{"compound": "Ag3SiTe4", "space_group": "I-42m", "method": "r2SCAN+rVV10", "elongation of the equilibrium shape": 1, "flatness of the equilibrium shape": 1.02, "share of the equilibrium shape on its main form of face [%]": 32, "mean surface energy of the equilibrium shape [J/m²]": 0.383, "formation energy of a 5 nm particle [eV per atom]": 0.040, "sphericity of the equilibrium shape": 0.97}